DFT results

## bixbyite In2O3, molybdenum on the indium site, charge +2, spin 1/2, on the In site with 6 O at a mean 2.19 Å, about C2 symmetry, nucleus: In with 6 O at 2.10 to 2.30 Å, 3.87 Å from the atom with the most spin, mean of 2 alike
r2SCAN on HSE06 geometries results
remark: the isotropic part lacks core polarization
indium-115 isotropic HFC constant: 30.1 MHz
¹¹⁵In dipolar hyperfine coupling T (A∥ = A_iso + 2T): 0.89 MHz

## zinc-blende InP (space group F-43m), indium on the phosphorus site, charge +2, spin 1, about C3v symmetry, nucleus: In with 3 P at 2.52 to 2.55 Å and 1 In at 2.85 Å, 2.85 Å from the atom with the most spin, mean of 3 alike
DD-PBE0 on HSE06 geometries results
remark: the ground state is unsure; the isotropic part lacks core polarization
indium-115 isotropic HFC constant: 71.3 MHz
¹¹⁵In dipolar hyperfine coupling T (A∥ = A_iso + 2T): 43.0 MHz